DFT results

adsorbate-free Cu(111) surface, ordered monolayer of the carboxylic acid C7H6O2 (R-COOH → RCOO* + ½ H2, R = phenyl), packing density 5.21 molecules/nm², 2 per supercell by rev-vdW-DF2 (remark: this kind of calculation missed its lab check) => coating thickness t (highest atom of the surface before coating to highest atom of the monolayer, H ignored) 6.8 Å